DFT results

N_O in amorphous In-Ga-Zn-O (In:Ga:Zn = 2:1:1) | DFT-r2SCAN (remark: a learned potential made the glass; not checked against measurements, and a related check on crystals missed) | standard deviation over sites of the reaction energy of filling the O vacancy (from ½N2, charge 0 when empty and -1 when filled, Fermi level at the conduction band minimum) 0.55 eV | standard deviation over sites of the reaction energy of filling the O vacancy (from ½N2, charge +2 when empty and -1 when filled, Fermi level at the conduction band minimum) 0.60 eV
Cl on O's site in amorphous In-Ga-Zn oxide (In:Ga:Zn = 10:1:1) | HSE06 (relaxed in HSE06) (remark: a learned potential made the glass; not checked against measurements; the sites that gave a value needn't be typical) | standard deviation over sites of the reaction energy of filling the O vacancy (from ½Cl2, charge 0 when empty and +1 when filled, Fermi level at the conduction band minimum) 0.83 eV | standard deviation over sites of the reaction energy of filling the O vacancy (from ½Cl2, charge +2 when empty and +1 when filled, Fermi level at the conduction band minimum) 0.23 eV
fluorine substituting for oxygen in amorphous indium zinc oxide with In:Zn = 5:1 | DD-PBE0 (remark: a learned potential made the glass; not checked against measurements; the sites that gave a value needn't be typical) | standard deviation over sites of the reaction energy of filling the O vacancy (from ½F2, charge +2 when empty and +1 when filled, Fermi level at the conduction band minimum) 0.50 eV | standard deviation over sites of the reaction energy of filling the O vacancy (from ½F2, charge 0 when empty and +1 when filled, Fermi level at the conduction band minimum) 0.73 eV
N_O in amorphous In-Ga-Zn-O (In:Ga:Zn = 1:1:4) | DFT-HSE06 (remark: a learned potential made the glass; not checked against measurements, and a related check on crystals missed; the sites that gave a value needn't be typical) | standard deviation over sites of the reaction energy of filling the O vacancy (from ½N2, charge 0 when empty and -1 when filled, Fermi level at the conduction band minimum) 0.59 eV | standard deviation over sites of the reaction energy of filling the O vacancy (from ½N2, charge +2 when empty and -1 when filled, Fermi level at the conduction band minimum) 0.51 eV
fluorine substituting for oxygen in amorphous indium zinc oxide with In:Zn = 1:1 | DFT-r2SCAN (remark: a learned potential made the glass; not checked against measurements) | standard deviation over sites of the reaction energy of filling the O vacancy (from ½F2, charge +2 when empty and +1 when filled, Fermi level at the conduction band minimum) 0.30 eV
F_O in amorphous In-Ga-Zn-O (In:Ga:Zn = 3:1:2) | DD-PBE0 (remark: a learned potential made the glass; not checked against measurements; the sites that gave a value needn't be typical) | standard deviation over sites of the reaction energy of filling the O vacancy (from ½F2, charge 0 when empty and +1 when filled, Fermi level at the conduction band minimum) 0.52 eV | standard deviation over sites of the reaction energy of filling the O vacancy (from ½F2, charge +2 when empty and +1 when filled, Fermi level at the conduction band minimum) 0.53 eV
F_O in amorphous In-Ga-Zn-O (In:Ga:Zn = 2:1:3) | HISS (remark: a learned potential made the glass; not checked against measurements) | standard deviation over sites of the reaction energy of filling the O vacancy (from ½F2, charge 0 when empty and +1 when filled, Fermi level at the conduction band minimum) 0.49 eV
Cl on O's site in amorphous Ga2O3 | HSE06 (relaxed in HSE06) (remark: a learned potential made the glass; not checked against measurements) | standard deviation over sites of the reaction energy of filling the O vacancy (from ½Cl2, charge 0 when empty and +1 when filled, Fermi level at the conduction band minimum) 0.57 eV | standard deviation over sites of the reaction energy of filling the O vacancy (from ½Cl2, charge +2 when empty and +1 when filled, Fermi level at the conduction band minimum) 0.97 eV
fluorine substituting for oxygen in amorphous indium zinc oxide with In:Zn = 2:1 | DFT-HSE06 (remark: a learned potential made the glass; not checked against measurements; the sites that gave a value needn't be typical) | standard deviation over sites of the reaction energy of filling the O vacancy (from ½F2, charge 0 when empty and +1 when filled, Fermi level at the conduction band minimum) 0.59 eV
N_O in amorphous In-Ga-Zn-O (In:Ga:Zn = 4:2:3) | DFT-r2SCAN (remark: a learned potential made the glass; not checked against measurements, and a related check on crystals missed) | standard deviation over sites of the reaction energy of filling the O vacancy (from ½N2, charge 0 when empty and -1 when filled, Fermi level at the conduction band minimum) 0.64 eV
nitrogen substituting for oxygen in amorphous indium zinc oxide with In:Zn = 1:3 | DD-PBE0 (remark: a learned potential made the glass; not checked against measurements, and a related check on crystals missed; the sites that gave a value needn't be typical) | standard deviation over sites of the reaction energy of filling the O vacancy (from ½N2, charge 0 when empty and -1 when filled, Fermi level at the conduction band minimum) 0.58 eV | standard deviation over sites of the reaction energy of filling the O vacancy (from ½N2, charge +2 when empty and -1 when filled, Fermi level at the conduction band minimum) 0.77 eV
Cl_O in amorphous In-Ga-Zn-O (In:Ga:Zn = 1:3:6) | DD-PBE0 (remark: a learned potential made the glass; not checked against measurements) | standard deviation over sites of the reaction energy of filling the O vacancy (from ½Cl2, charge 0 when empty and +1 when filled, Fermi level at the conduction band minimum) 0.78 eV | standard deviation over sites of the reaction energy of filling the O vacancy (from ½Cl2, charge +2 when empty and +1 when filled, Fermi level at the conduction band minimum) 0.59 eV
one Cl atom replacing one O atom in a-InGaZnO4 cooled at a rate of 3 K ps⁻¹ | DD-PBE0 (remark: a learned potential made the glass; not checked against measurements) | standard deviation over sites of the reaction energy of filling the O vacancy (from ½Cl2, charge 0 when empty and +1 when filled, Fermi level at the conduction band minimum) 0.58 eV | standard deviation over sites of the reaction energy of filling the O vacancy (from ½Cl2, charge +2 when empty and +1 when filled, Fermi level at the conduction band minimum) 0.72 eV
F_O in amorphous In-Ga-Zn-O (In:Ga:Zn = 5:1:3) | DFT-HSE06 (remark: a learned potential made the glass; not checked against measurements; the sites that gave a value needn't be typical) | standard deviation over sites of the reaction energy of filling the O vacancy (from ½F2, charge 0 when empty and +1 when filled, Fermi level at the conduction band minimum) 0.40 eV | standard deviation over sites of the reaction energy of filling the O vacancy (from ½F2, charge +2 when empty and +1 when filled, Fermi level at the conduction band minimum) 0.30 eV
fluorine substituting for oxygen in amorphous gallium zinc oxide with Ga:Zn = 1:5 | HISS (remark: a learned potential made the glass; not checked against measurements) | standard deviation over sites of the reaction energy of filling the O vacancy (from ½F2, charge 0 when empty and +1 when filled, Fermi level at the conduction band minimum) 0.24 eV | standard deviation over sites of the reaction energy of filling the O vacancy (from ½F2, charge +2 when empty and +1 when filled, Fermi level at the conduction band minimum) 0.55 eV